DFT results

## tin hafnium oxide (SnHf3O8) (No. 156), (0001) in-plane biaxial strain of +1.5%
CHGNet 0.3.0+D3(BJ) (machine-learned potential) results
elastic strain energy: 2.475 meV per atom
direction-averaged in-plane stress σ_ip (positive for tension): 0.844 GPa

## scandium indium nitride (Sc3In2N5) (No. 139), (110) in-plane biaxial strain of -0.75%
PBEsol results
a-axis lattice constant: 3.209 angstrom
c-axis length: 22.62 angstrom
crystal density: 6.193 g/cm^3
mean nearest-neighbor separation: 2.217 angstrom
shortest bond length from N to its first coordination sphere: 2.172 angstrom
maximum distance from N to its first-shell neighbors: 2.333 angstrom

## magnesium cadmium zinc telluride (MgCd4ZnTe6) (No. 8), +1% (001) biaxial strain, out-of-plane dimension fixed
PBE results
m_e*: 0.07 m0

## Ga3SbN4 (No. 215), lattice parameters set to Ga3AlN4 values
PBEsol results
density of states within about 0.2 eV of the Fermi energy: 0.359 states/eV per atom

## hexagonal BN, under uniaxial strain of +2.4% in the [11-20] direction
rev-vdW-DF2 results
elastic strain energy: 12.80 meV per atom
applied uniaxial stress (σ > 0 for tension): 18.87 GPa

## α-ScHO2
PBE0 results
calculated bandgap energy: 7.30 eV

## Pd (No. 225)
optB86b-vdW results
elastic stiffness constant C44: 69.15 GPa
experimental value: C44 = 71.2 GPa (0 K, adiabatic)

## MgCd3Zn2O6 (Cm), +1.6% biaxial strain in the (001) plane, other dimensions held
SevenNet-l3i5 (machine-learned potential) results
elastic strain energy: 5.649 meV per atom
direction-averaged in-plane stress σ_ip (positive for tension): 3.758 GPa

## Ni3Ga2Sb2 (C2/m)
PBE results
density of states within about 0.2 eV of the Fermi energy: 0.468 states/eV per atom

## hafnium zirconium titanium silicide (HfZrTi2Si4) (No. 6), (010) in-plane biaxial strain of +3%
vdW-DF results
atomic volume: 17.4 Å3/atom

## CdZn4O5 (Cm), -1.6% biaxial strain in the (001) plane
MACE-MPA-0 (machine-learned potential) results
atomic volume: 13.1 Å3/atom

## HfSiC2 (No. 156)
PET-MAD-S 1.6 (machine-learned potential) results
K_0: 169 GPa